Computed values

Compound	Space group	Case	Theory	Remark	Result
Ca3BaGe2	Pmc21	(010) facet, 9.0 Å thick film	HISS+SOC	-	calculated Eg^dir 0.606 eV
LiCNS	Pnma	(010) facet, 7.3 Å thick film	N12-SX	doubtful: the cells may differ in a second way, such as a distortion that only some of them made, so their differences needn't come from the stated change	calculated Eg^dir 5.539 eV
LaCuO3	P21/c	(001) surface, 12.5 Å film	HISS	-	calculated Eg^dir 3.378 eV
AcAt3	-	(0001)-oriented film, approx. thickness 12 Å, Br instead of the outermost At	hybrid DFT (HSE06)	-	calculated Eg^dir 3.068 eV
AlAsSiS	P3m1	nanosheet, 2-layer stack	HSE06+D3	-	calculated Eg^dir 2.519 eV; harmonic mean of the directional hole effective masses 0.177 m_0
BiSb3Se4Te2	Cm	-	HLE17	-	calculated Eg^dir 0.959 eV
Sc3AsTe3	P21/m	(010) facet, 3.9 Å thick film	hybrid DFT (HSE06)	-	calculated Eg^dir 1.694 eV
Hg4PbSe5	Imm2	(100) facet, 8.8 Å thick film	hybrid DFT (HSE06)	-	calculated Eg^dir 1.539 eV
InRbP	C2/m	(010) facet, 6.2 Å thick film	hybrid DFT (HSE06)	-	calculated Eg^dir 0.911 eV
SrAu2SnSe4	I222	-	hybrid DFT (HSE06)	-	calculated Eg^dir 1.747 eV
GaCdSbSe	R3m	(11-20) facet, 15.1 Å thick film	hybrid DFT (HSE06)	-	calculated Eg^dir 1.485 eV
GaAl2P2Sb	I-4m2	(100) surface, 10.0 Å film	r2SCAN+SOC	-	calculated Eg^dir 1.173 eV
TlAg2AsS4	I222	(001) facet, 12.1 Å thick film	DFT (PBEsol)	-	calculated Eg^dir 1.092 eV
Cd4MgTe5	R3m	(11-20) facet, 4.6 Å thick film	HISS	-	calculated Eg^dir 3.178 eV
PtHf2Si2	P4/mbm	(100) facet, 6.3 Å thick film	hybrid DFT (HSE06)	-	calculated Eg^dir 0.562 eV
Bi2ScS4Cl	C2/m	(010) facet, 9.8 Å thick film	hybrid DFT (HSE06)	-	calculated Eg^dir 1.831 eV
SnPtTe	Pca21	(100) facet, 6.5 Å thick film	HSEsol	doubtful	calculated Eg^dir 0.484 eV
Ta2Mg2O7	P-1	-	hybrid DFT (HSE06)	-	calculated Eg^dir 5.630 eV
Ag2SiS3	Cmc21	(100) surface, 5.7 Å film	HSE12s	-	calculated Eg^dir 3.416 eV
SnGe2Te3	P3m1	-	hybrid DFT (HSE06)	-	calculated Eg^dir 0.868 eV
Cd4MgSe5	Cm	(010) facet, 4.3 Å thick film	DFT (PBEsol)	-	calculated Eg^dir 2.093 eV
Zn2Pb3S2Te3	Cm	(010) facet, 4.1 Å thick film	hybrid DFT (HSE06)	-	calculated Eg^dir 2.304 eV
ZrCu2Na2S4	C2/m	(010) facet, 5.5 Å thick film	AM05	-	calculated Eg^dir 0.526 eV
SrLaGaO4 (strontium lanthanum gallate)	I4mm	(100) facet, 5.8 Å thick film	hybrid DFT (HSE06)	-	calculated Eg^dir 3.594 eV